First-principles data

BaCa$_{2}$Zn$_{3}$ intermetallic in P4/mmm / r2SCAN / shortest Ca–Zn bond length 3.12 Å / shortest Ba–Zn bond length 3.54 Å
K2PbBeBr6 in R3 / r2SCAN+rVV10 / shortest Be–Br bond length 2.09 Å / shortest Pb–Br bond length 2.78 Å / shortest K–Br bond length 3.18 Å